Calculated properties

crystal	system	method	longest Mn–neighbour distance in the first coordination sphere [angstrom]	average transverse strain [%]
Mn2AlB2 MAB phase	uniaxial strain ε = -1% along [100]	r2SCAN	2.167	0.346